Simulation summary

## bare Co(0001), surface Co atom (bonded to 9 Co, and to 2 C of the adsorbate; 0.1 Å above the adsorbate-free surface's top heavy atom; one of 2 alike) beside reacted thiophene (rearranged), coverage 1.19 per nm²
RPBE ΔSCF on r2SCAN+rVV10 geometries results
remark: its lab check passed, but had no case like this; its calibration, in a metal, may not carry over; other products may be lower; about the mean of a spin-split line
core-level Co 2p3/2 binding energy (from the Fermi level, calibrated to one measured line): 778.27 eV